First-principles data

According to HSE12s, the (100) HfAu5 surface in C2/m (13.2 Å film) has a work function Φ of 4.9 eV.
According to HSE06, the (11-20) SrPtGa surface in P-6m2 (4.3 Å film) has a work function Φ of 3.0 eV.